First-principles data

[GW (G0W0@r²SCAN)] Cu2ScGaO4 [P-3m1, trigonal]: quasiparticle weight at the valence band maximum = 0.69, QP weight at the CBM = 0.77
[r2SCAN] Ca2Ni9Ga [Cmmm, orthorhombic]: Ni–Ni nearest-neighbor distance = 2.40 Å, Ni–Ga nearest-neighbor distance = 2.45 Å, Ca–Ni nearest-neighbor distance = 2.81 Å